First-principles data

When InMg2Rh3 in P-3m1, No. 164 is calculated with r2SCAN, the cell volume per atom is 15.3 A^3/atom.
When CuNbTi2 in Fm-3m, No. 225 is calculated with SevenNet-0 (machine-learned potential), the cell volume per atom is 15.9 A^3/atom.